First-principles data

Compound  Symmetry  Case  Functional  Result
MgHgTeSe  Cm  -  hybrid DFT (HSE06)  volumetric mass density 5.793 g/cm3; average nearest-neighbor distance 2.668 Å; unit-cell parameter a 14.74 Å; b 4.470 Å; lattice parameter c 7.640 Å; conventional-cell β 100.6 deg
AgIn2AlF6  Fm-3m  -  LAK  volume 15.7 Å³ per atom
Ni2Ag2SnSb  P4mm  on the lattice of Ag2Au2SnSb  HISS+SOC  DOS near EF (about ±0.2 eV) 0.424 states/eV per atom
rocksalt chromium monocarbide  -  +1.6% biaxial strain in the (110) plane  optB88-vdW  DOS near EF (about ±0.2 eV) 0.903 states/eV per atom; average Fermi velocity 2.484 10⁵ m/s; electron spin polarization in an energy window around EF 55.47 %; largest atomic spin magnetic moment 1.654 Bohr magnetons